compound	case	functional	Hirshfeld spin population on the sulfanyl ligand
gaseous SiCl3(SH)⁺	doublet, cation of: trichloro(sulfanyl)silane	ωB97X-D3(BJ)	0.91